Simulation summary

[HSE06] ordoñezite (zinc antimonate), Cl-on-O substitution (ClO), Wyck. 4f, x/a = 0.31, y/b = 0.31, z/c = 0: transition level above valence band (+1/0) = 2.74 eV, transition level below conduction band (+1/0) = 0.03 eV
[r2SCAN+rVV10] In4Ba5Te4S7 in #44, neutral Ba vacancy defect (VBa), Wyckoff position 2a at (0, 0, 0), Ba-rich limit: defect formation energy = 7.00 eV
[r²SCAN] Pt2BaS3 in #92: calculated band gap = 1.25 eV
[r²SCAN] InZn2Ca in #51, (101) facet, outermost layer half a plane of Zn, subsurface Ca: work function = 3.22 eV
[r²SCAN] Co7Sc4Ge6 in #229, (100) facet, outermost layer half a plane of Sc4Co2, subsurface Ge: outer atoms move out from slab middle (Sc) = -0.24 Å, outer atoms move out from slab middle (Co) = -0.23 Å
[r2SCAN with HSE06 band edges] SnPt2Ti2Si in #6, Al-on-Si substitution (AlSi), Wyckoff site 1a, x = 0.25, y = 0, z = 0.24: transition level above valence band (0/-1) = 0.03 eV, transition level below conduction band (0/-1) = 1.41 eV
[HSE06] GaSr3N3 in #176, N-on-Ga antisite (NGa) (remark: further charges may be stable): transition level above valence band (+2/0) = 1.34 eV, transition level below conduction band (+2/0) = 0.09 eV
[r²SCAN] Co2Fe0.75Mn0.25Al in Fm-3m, random alloy: energy of formation = -0.39 eV/atom